Relaxed structures from a DFT study of Al on In's site at the In core of the 30° Shockley partial in InP (F-43m)

They can include metastable forms and reference structures, such as a clean host or a free molecule. Learned potentials proposed many of the starting structures, and made any amorphous part.

The defect in the perfect supercell (AlIn287P288, charge +2), relaxed in r2SCAN:
576
Lattice="21.7031 -20.4618 0 21.7031 20.4618 0 0 0 16.707" pbc="T T T"
P 21.703 -17.903 0
In 24.114 -17.05 0
P 16.881 -14.497 0.001
P 24.118 -14.491 0
In 19.291 -13.643 0.001
In 26.529 -13.638 0
P 12.058 -11.085 0.001
P 19.294 -11.083 0.001
P 26.534 -11.078 -0.001
In 14.469 -10.232 0.002
In 21.705 -10.231 0.001
P 14.469 -7.673 0.001
P 21.708 -7.671 0.001
In 9.644 -6.822 0.002
In 16.881 -6.821 0.002
In 24.12 -6.82 0.001
P 9.644 -4.262 0.001
P 16.88 -4.261 0.001
P 24.116 -4.261 0.001
P 31.352 -4.263 -0.002
P 38.579 -4.263 0.001
In 4.82 -3.411 0.002
In 12.056 -3.41 0.001
In 19.291 -3.409 0.002
In 26.527 -3.41 0.001
P 4.822 -0.851 0.001
P 12.056 -0.851 0
P 26.526 -0.851 0.001
P 40.992 -0.854 0.001
P 19.29 -0.849 0.001
In -0.003 -0.001 0
In 7.233 0.001 0.001
In 14.467 0.001 0.001
In 21.702 0.001 0.002
In 28.938 -0.001 0.001
In 36.17 -0.01 -0.001
P 36.172 2.55 0
P 7.234 2.561 0.001
P 14.467 2.561 0.001
P 21.702 2.56 0.001
P 28.938 2.558 0.001
In 9.645 3.414 0
In 16.877 3.415 0.002
In 24.113 3.41 0.002
In 31.351 3.404 0.001
In 38.582 3.405 0.001
P 9.647 5.973 0
P 16.877 5.975 0
P 24.113 5.97 0.001
P 31.35 5.964 0.001
In 12.057 6.826 0
In 19.289 6.822 0.001
In 26.525 6.82 0.002
In 33.761 6.818 0.001
P 12.057 9.384 0.001
P 19.289 9.381 0.001
P 26.524 9.379 0.001
In 21.7 10.231 0.001
In 28.936 10.229 0.002
P 21.696 12.79 0.001
P 28.935 12.789 0.001
In 24.108 13.641 0.002
P 24.112 16.2 0.001
In 19.286 17.05 0
In 20.497 -17.051 2.09
P 20.5 -14.492 2.089
P 27.732 -14.492 2.089
In 15.675 -13.644 2.09
In 22.911 -13.64 2.089
P 15.676 -11.084 2.089
P 22.914 -11.08 2.088
P 30.144 -11.082 2.089
In 10.851 -10.233 2.09
In 18.087 -10.231 2.09
In 25.326 -10.229 2.088
P 10.85 -7.673 2.09
P 18.088 -7.672 2.09
P 25.336 -7.67 2.085
P 32.557 -7.673 2.088
In 13.262 -6.821 2.09
In 20.5 -6.82 2.09
In 27.752 -6.821 2.079
In 34.966 -6.82 2.051
P 6.027 -4.263 2.089
P 13.262 -4.262 2.089
P 20.498 -4.26 2.09
P 27.736 -4.262 2.087
P 34.968 -4.264 2.089
In 8.438 -3.411 2.09
In 15.673 -3.41 2.09
In 22.909 -3.41 2.09
In 30.147 -3.413 2.088
In 37.377 -3.411 2.09
P 1.203 -0.852 2.088
P 8.439 -0.851 2.089
P 15.673 -0.85 2.089
P 22.909 -0.85 2.09
P 30.146 -0.855 2.087
P 37.378 -0.852 2.089
In 3.614 -0.001 2.089
In 10.85 0.002 2.089
In 18.084 0.003 2.091
In 25.32 0 2.091
In 32.562 -0.019 2.08
In 39.788 -0.001 2.09
P 32.559 2.544 2.085
P 3.616 2.559 2.089
P 10.851 2.561 2.088
P 18.083 2.563 2.09
P 25.32 2.559 2.09
P 39.79 2.558 2.09
In 6.027 3.411 2.09
In 13.262 3.414 2.089
In 20.495 3.412 2.09
In 27.732 3.409 2.09
In 34.967 3.405 2.088
P 13.261 5.974 2.088
P 20.495 5.971 2.09
P 27.731 5.969 2.09
P 34.967 5.965 2.088
In 8.44 6.821 2.09
In 15.666 6.841 2.081
In 22.906 6.821 2.09
In 30.144 6.817 2.09
P 15.659 9.406 2.07
P 22.905 9.381 2.09
P 30.143 9.377 2.09
In 10.851 10.231 2.09
In 18.076 10.237 2.085
In 25.317 10.23 2.09
P 18.056 12.795 2.07
P 25.315 12.79 2.09
In 20.474 13.641 2.081
In 27.728 13.64 2.091
P 20.492 16.2 2.088
In 22.904 17.05 2.089
P 21.703 -17.903 4.178
In 24.114 -17.052 4.178
P 16.882 -14.493 4.178
P 24.115 -14.492 4.177
In 19.293 -13.641 4.178
In 26.526 -13.641 4.178
P 12.058 -11.085 4.177
P 19.295 -11.082 4.178
P 26.528 -11.082 4.177
In 14.47 -10.232 4.178
In 21.706 -10.23 4.177
In 28.939 -10.231 4.178
P 14.47 -7.672 4.178
P 21.711 -7.67 4.176
P 28.943 -7.672 4.176
In 9.643 -6.822 4.179
In 16.882 -6.821 4.179
In 24.124 -6.821 4.174
In 31.353 -6.821 4.177
P 9.644 -4.262 4.178
P 16.88 -4.261 4.178
P 24.118 -4.261 4.177
P 31.351 -4.263 4.178
P 38.582 -4.261 4.178
In 4.819 -3.412 4.178
In 12.055 -3.41 4.178
In 19.291 -3.408 4.179
In 26.529 -3.412 4.177
In 33.762 -3.414 4.178
P 4.821 -0.852 4.177
P 12.056 -0.851 4.177
P 26.529 -0.853 4.177
P 33.763 -0.856 4.178
P 40.994 -0.851 4.178
P 19.29 -0.848 4.179
In -0.001 0 4.178
In 7.232 -0.001 4.178
In 14.467 0.002 4.178
In 21.702 0.001 4.179
In 28.941 -0.002 4.177
In 36.172 -0.001 4.178
P 7.233 2.559 4.178
P 14.467 2.562 4.177
P 21.701 2.561 4.179
P 28.939 2.557 4.177
P 36.173 2.558 4.178
In 9.644 3.41 4.178
In 16.875 3.421 4.176
In 24.113 3.411 4.179
In 31.353 3.402 4.175
In 38.584 3.41 4.178
P 9.645 5.969 4.177
P 16.872 5.983 4.171
P 24.112 5.97 4.179
P 31.351 5.962 4.176
In 12.055 6.822 4.178
In 19.286 6.826 4.176
In 26.525 6.82 4.179
In 33.761 6.818 4.177
P 12.056 9.38 4.178
P 19.283 9.385 4.174
P 26.523 9.379 4.179
In 14.464 10.238 4.174
In 21.695 10.233 4.177
In 28.936 10.228 4.179
P 14.459 12.796 4.159
P 21.686 12.792 4.171
P 28.933 12.788 4.179
In 16.872 13.642 4.174
In 24.102 13.64 4.176
P 24.11 16.199 4.177
In 19.289 17.052 4.178
In 20.497 -17.051 6.267
P 20.498 -14.492 6.266
P 27.731 -14.493 6.266
In 15.676 -13.642 6.267
In 22.909 -13.641 6.266
P 15.677 -11.082 6.266
P 22.911 -11.082 6.266
P 30.143 -11.083 6.266
In 10.851 -10.233 6.267
In 18.088 -10.23 6.267
In 25.322 -10.231 6.267
P 10.851 -7.674 6.266
P 18.091 -7.671 6.267
P 25.325 -7.672 6.266
P 32.557 -7.673 6.266
In 13.262 -6.821 6.266
In 20.504 -6.82 6.267
In 27.736 -6.821 6.266
In 34.967 -6.822 6.268
P 6.025 -4.263 6.266
P 13.262 -4.262 6.266
P 20.499 -4.26 6.266
P 27.734 -4.262 6.266
P 34.968 -4.263 6.267
In 8.437 -3.412 6.267
In 15.673 -3.409 6.267
In 22.911 -3.411 6.267
In 30.145 -3.412 6.267
In 37.377 -3.41 6.266
P 1.204 -0.852 6.266
P 8.438 -0.852 6.266
P 22.91 -0.851 6.266
P 30.145 -0.853 6.266
P 37.378 -0.851 6.266
P 15.673 -0.849 6.266
In 3.615 -0.001 6.266
In 10.849 0 6.266
In 18.083 0.008 6.266
In 25.322 -0.001 6.267
In 32.557 -0.004 6.268
In 39.789 0 6.267
P 3.616 2.559 6.266
P 10.85 2.559 6.266
P 18.08 2.569 6.266
P 25.321 2.558 6.266
P 32.557 2.555 6.267
P 39.79 2.559 6.267
In 6.027 3.41 6.267
In 13.26 3.412 6.266
In 20.493 3.415 6.266
In 27.734 3.408 6.267
In 34.967 3.409 6.267
P 13.261 5.971 6.266
P 20.491 5.974 6.266
P 27.732 5.967 6.266
P 34.968 5.968 6.266
In 8.439 6.82 6.266
In 15.67 6.828 6.266
In 22.904 6.823 6.267
In 30.145 6.814 6.267
P 15.667 9.388 6.266
P 22.901 9.383 6.266
P 30.144 9.375 6.266
In 10.851 10.23 6.267
In 18.079 10.234 6.266
In 25.314 10.231 6.266
P 18.075 12.793 6.266
P 25.308 12.791 6.266
In 20.488 13.641 6.267
In 27.723 13.639 6.267
P 20.494 16.2 6.266
In 22.905 17.051 6.266
P 21.703 -17.903 8.355
In 24.114 -17.052 8.355
P 16.882 -14.493 8.355
P 24.115 -14.492 8.354
In 19.293 -13.641 8.356
In 26.526 -13.641 8.355
P 12.058 -11.085 8.355
P 19.295 -11.082 8.355
P 26.528 -11.082 8.355
In 14.469 -10.232 8.355
In 21.706 -10.23 8.356
In 28.939 -10.231 8.355
P 14.47 -7.673 8.354
P 21.711 -7.67 8.356
P 28.943 -7.672 8.355
In 9.643 -6.822 8.354
In 16.882 -6.821 8.355
In 24.124 -6.821 8.359
In 31.354 -6.821 8.357
P 9.644 -4.263 8.354
P 16.88 -4.261 8.354
P 24.118 -4.262 8.355
P 31.351 -4.263 8.355
P 38.582 -4.261 8.354
In 4.819 -3.412 8.356
In 12.055 -3.41 8.355
In 19.291 -3.408 8.354
In 26.529 -3.412 8.356
In 33.762 -3.415 8.358
P 4.821 -0.852 8.355
P 12.056 -0.851 8.354
P 26.529 -0.853 8.355
P 33.763 -0.856 8.356
P 40.994 -0.851 8.355
P 19.29 -0.848 8.353
In -0.001 0 8.355
In 7.232 -0.001 8.355
In 14.467 0.002 8.355
In 21.702 0.001 8.354
In 28.941 -0.002 8.357
In 36.172 -0.001 8.355
P 7.233 2.558 8.355
P 14.467 2.562 8.355
P 21.701 2.561 8.353
P 28.939 2.557 8.355
P 36.173 2.558 8.355
In 9.644 3.41 8.355
In 16.875 3.421 8.357
In 24.113 3.411 8.354
In 31.353 3.401 8.36
In 38.584 3.41 8.356
P 9.645 5.969 8.354
P 16.871 5.983 8.36
P 24.112 5.97 8.353
P 31.351 5.962 8.356
In 12.055 6.822 8.355
In 19.285 6.826 8.356
In 26.524 6.82 8.354
In 33.761 6.817 8.356
P 12.056 9.38 8.354
P 19.283 9.385 8.357
P 26.523 9.379 8.353
In 14.465 10.237 8.359
In 21.695 10.233 8.356
In 28.936 10.228 8.354
P 14.459 12.796 8.376
P 21.686 12.792 8.361
P 28.933 12.788 8.353
In 16.872 13.642 8.359
In 24.101 13.64 8.357
P 24.11 16.199 8.355
In 19.289 17.052 8.355
In 20.497 -17.051 10.444
P 20.5 -14.492 10.444
P 27.732 -14.492 10.443
In 15.675 -13.644 10.445
In 22.911 -13.64 10.444
P 15.676 -11.084 10.444
P 22.914 -11.081 10.444
P 30.144 -11.082 10.443
In 10.851 -10.233 10.443
In 18.087 -10.232 10.444
In 25.325 -10.229 10.445
P 10.85 -7.673 10.442
P 18.088 -7.672 10.444
P 25.336 -7.67 10.448
P 32.558 -7.673 10.445
In 13.262 -6.822 10.443
In 20.5 -6.82 10.444
P 6.027 -4.263 10.443
P 13.262 -4.262 10.442
P 20.498 -4.26 10.442
P 27.736 -4.262 10.445
P 34.968 -4.264 10.446
In 8.438 -3.411 10.444
In 15.673 -3.41 10.443
In 22.909 -3.41 10.443
In 30.147 -3.413 10.446
In 37.377 -3.411 10.443
P 1.203 -0.853 10.444
P 8.439 -0.851 10.443
P 15.673 -0.85 10.442
P 22.909 -0.85 10.442
P 30.146 -0.855 10.445
P 37.378 -0.852 10.443
In 3.614 -0.001 10.444
In 10.85 0.001 10.443
In 18.084 0.003 10.443
In 25.32 0 10.443
In 39.788 -0.001 10.444
P 32.559 2.544 10.448
P 3.616 2.559 10.443
P 10.851 2.561 10.443
P 18.083 2.563 10.442
P 25.32 2.559 10.442
P 39.79 2.558 10.444
In 6.027 3.41 10.444
In 13.262 3.414 10.444
In 20.495 3.412 10.443
In 27.732 3.409 10.443
In 34.966 3.404 10.446
P 13.261 5.974 10.444
P 20.495 5.971 10.442
P 27.731 5.969 10.442
P 34.967 5.964 10.444
In 8.44 6.821 10.443
In 22.906 6.821 10.443
In 30.144 6.817 10.444
P 22.905 9.38 10.442
P 30.143 9.377 10.443
In 10.851 10.231 10.444
In 18.076 10.237 10.447
In 25.317 10.23 10.443
P 25.315 12.79 10.442
In 27.727 13.64 10.443
P 20.492 16.2 10.444
In 22.904 17.05 10.444
In 27.752 -6.821 10.454
In 34.966 -6.821 10.485
In 32.562 -0.019 10.455
In 15.666 6.841 10.451
P 15.659 9.405 10.462
P 18.055 12.795 10.462
In 20.474 13.641 10.452
P 21.703 -17.903 12.532
In 24.114 -17.05 12.532
P 16.881 -14.497 12.532
P 24.118 -14.491 12.532
In 19.291 -13.643 12.533
In 26.529 -13.638 12.533
P 12.058 -11.085 12.531
P 19.294 -11.083 12.532
P 26.534 -11.079 12.533
In 14.469 -10.232 12.532
In 21.705 -10.231 12.532
In 28.946 -10.226 12.534
P 14.469 -7.673 12.531
P 21.708 -7.671 12.531
P 28.972 -7.668 12.543
In 9.644 -6.822 12.531
In 16.881 -6.821 12.532
In 24.12 -6.82 12.532
P 9.644 -4.262 12.531
P 16.88 -4.261 12.531
P 24.116 -4.261 12.531
P 31.352 -4.264 12.534
P 38.579 -4.263 12.531
In 4.82 -3.411 12.532
In 12.056 -3.41 12.531
In 19.291 -3.409 12.532
In 26.527 -3.41 12.532
P 4.822 -0.851 12.531
P 12.056 -0.851 12.531
P 26.526 -0.851 12.531
P 33.768 -0.885 12.543
P 40.992 -0.854 12.532
P 19.29 -0.849 12.531
In 7.233 0.001 12.532
In 14.467 0.001 12.532
In 21.702 0.001 12.531
In 28.938 -0.002 12.532
In 36.17 -0.01 12.535
P 36.172 2.55 12.533
P 7.234 2.561 12.532
P 14.467 2.561 12.531
P 21.702 2.56 12.531
P 28.938 2.558 12.531
In 9.645 3.414 12.532
In 16.877 3.415 12.531
In 24.113 3.41 12.531
In 31.351 3.404 12.533
In 38.582 3.405 12.533
P 9.647 5.973 12.531
P 16.877 5.975 12.531
P 24.113 5.97 12.531
P 31.35 5.964 12.531
In 12.057 6.825 12.533
In 19.289 6.823 12.531
In 26.525 6.82 12.532
In 33.76 6.818 12.532
P 12.057 9.384 12.531
P 19.288 9.381 12.53
P 26.524 9.379 12.531
In 21.7 10.231 12.532
In 28.936 10.229 12.532
P 21.696 12.79 12.531
P 28.935 12.788 12.531
In 24.108 13.641 12.531
P 24.112 16.2 12.531
In 19.287 17.05 12.533
In 21.7 20.461 12.532
In 31.392 -6.82 12.554
In 33.774 -3.451 12.555
In 14.454 10.27 12.554
In 16.837 13.642 12.555
P 14.394 12.842 12.656
In 20.491 -17.058 14.62
P 20.497 -14.497 14.62
P 27.742 -14.482 14.62
In 15.674 -13.644 14.621
In 22.908 -13.643 14.62
P 15.676 -11.084 14.62
P 22.912 -11.083 14.62
P 30.169 -11.058 14.619
In 10.851 -10.233 14.62
In 18.087 -10.232 14.621
In 25.324 -10.23 14.62
In 32.583 -10.192 14.62
P 10.851 -7.673 14.62
P 18.088 -7.672 14.62
P 25.33 -7.671 14.62
P 32.7 -7.621 14.62
In 13.262 -6.822 14.62
In 20.5 -6.82 14.62
In 27.743 -6.821 14.62
Al 34.965 -6.821 14.623
P 34.966 -4.417 14.621
P 6.027 -4.263 14.62
P 13.262 -4.262 14.619
P 20.498 -4.26 14.62
P 27.733 -4.262 14.62
In 37.35 -3.45 14.62
In 8.438 -3.411 14.62
In 15.673 -3.41 14.62
In 22.909 -3.41 14.62
In 30.144 -3.411 14.62
P 1.206 -0.85 14.619
P 8.439 -0.851 14.62
P 15.673 -0.85 14.62
P 22.908 -0.85 14.62
P 30.144 -0.853 14.62
P 37.364 -0.884 14.62
In 3.617 0.003 14.62
In 10.85 0.001 14.62
In 18.084 0.003 14.62
In 25.32 0 14.62
In 32.558 -0.011 14.621
In 39.775 -0.018 14.62
P 32.557 2.549 14.62
P 39.784 2.545 14.62
P 3.621 2.563 14.619
P 10.851 2.56 14.619
P 18.083 2.563 14.619
P 25.32 2.559 14.62
In 6.032 3.419 14.62
In 13.261 3.412 14.62
In 20.495 3.411 14.62
In 27.731 3.409 14.62
In 34.966 3.405 14.62
P 13.262 5.971 14.619
P 20.495 5.971 14.619
P 27.731 5.969 14.62
P 34.967 5.965 14.62
In 8.451 6.84 14.62
In 15.671 6.826 14.62
In 22.907 6.821 14.62
In 30.144 6.817 14.62
P 15.672 9.385 14.619
P 22.906 9.38 14.62
P 30.143 9.377 14.62
In 18.083 10.232 14.62
In 25.318 10.231 14.62
P 18.08 12.79 14.619
P 25.315 12.79 14.619
In 20.49 13.642 14.62
In 27.728 13.64 14.62
P 20.495 16.2 14.62
In 22.906 17.052 14.62
P 14.395 12.842 16.587
In 28.946 -10.226 16.705
P 28.971 -7.668 16.696
In 31.391 -6.82 16.686
In 33.774 -3.45 16.687
P 33.768 -0.884 16.698
In 14.454 10.27 16.685
In 16.838 13.642 16.685
